{"formula": "Fm-3m Th(111) on C2/m TaTe2(20-1)", "xc": "r2SCAN+rVV10", "work of separation [J/m²]": 1.92, "shortest distance across [Å]": 3.16, "contact potential [eV]": -1.36}
{"formula": "In0.8125Ga0.1875As/In0.0625Al0.9375As0.625Sb0.375 on InP(001)", "xc": "HSE06 + SOC", "electron barrier from the first layer into the second [eV]": 0.975, "hole barrier from the first layer into the second [eV]": 0.157, "calculated first layer's gap [eV]": 0.421, "calculated second layer's gap [eV]": 1.55}
{"formula": "tetragonal ZnF₂(101) deposited on orthorhombic Te₂SO₇(110)", "xc": "r2SCAN+rVV10", "work of separation [J/m²]": 0.685, "shortest distance across [Å]": 1.90, "interface dipole [eV]": -0.127}
{"formula": "InTlCl₂", "sg": "P4/mmm", "xc": "HSE06", "calculated least direct gap [eV]": 2.11, "calculated band gap with spin-orbit coupling [eV]": 1.90}
{"formula": "cubic MgS(100) deposited on monoclinic HfS₃(001)", "xc": "r2SCAN+rVV10", "work of separation [J/m²]": 0.303, "shortest distance across [Å]": 3.24, "interface dipole [eV]": 0.292}
{"formula": "cubic GaAs(110)/monoclinic Al₂O₃(100) stack, fit 2", "xc": "r2SCAN+rVV10 with HSE06 band edges", "valence offset (film less substrate) [eV]": 2.47, "conduction offset (film less substrate) [eV]": -2.86, "expt.": "the interface of GaAs with Al2O3: valence band offset 3.67 eV (GaAs's edge is the higher, film, HR-XPS core-level), conduction band offset 2.09 eV (Al2O3's edge is the higher, (100) face, ALD film on S-passivated n-GaAs, XPS and energy loss)"}
{"formula": "rutile IrO₂(100) deposited on trigonal CaI₂(0001)", "xc": "r2SCAN+rVV10", "remark": "this method failed a lab check: work of separation", "work of separation [J/m²]": 0.217}
{"formula": "ZnTe(110) contacted by V", "xc": "r2SCAN with HSE06 band edges", "remark": "this method failed a lab check: a barrier's change between two contacts on one III–V crystal; this method failed a lab check: a barrier's change between two nitrides or other such compounds on Si or Ge", "electron barrier [eV]": 0.795, "hole barrier [eV]": 1.16}
{"formula": "InAs0.5P0.5/In0.3125Al0.6875As0.9375P0.0625 on InP(001)", "xc": "HSE06 + SOC", "electron barrier from the first layer into the second [eV]": 0.738, "hole barrier from the first layer into the second [eV]": 0.159, "calculated first layer's gap [eV]": 0.834, "calculated second layer's gap [eV]": 1.73}
{"formula": "Ti3Ta5C4", "sg": "Pmc21", "xc": "r2SCAN", "magnetic moment [μB per atom]": 0.00}
{"formula": "Hg₀.₆₈₇₅Zn₀.₁₈₇₅Cd₀.₁₂₅S₀.₀₆₂₅Te₀.₉₃₇₅/Hg₀.₃₇₅Cd₀.₆₂₅Se₀.₅₆₂₅Te₀.₄₃₇₅ heterostructure grown on CdTe(001)", "xc": "HSE06 + SOC", "electron barrier from the first layer into the second [eV]": -0.000338, "hole barrier from the first layer into the second [eV]": 0.297, "calculated first layer's gap [eV]": 0.119, "calculated second layer's gap [eV]": 0.416}
{"formula": "CdSe(10-10) contacted by Al", "xc": "r2SCAN with HSE06 band edges", "remark": "this method failed a lab check: a barrier's change between two contacts on one III–V crystal; this method failed a lab check: a barrier's change between two nitrides or other such compounds on Si or Ge", "electron barrier [eV]": -0.262, "hole barrier [eV]": 1.68, "expt.": "Al on CdSe: Schottky barrier for electrons 0.36 eV (n-type)"}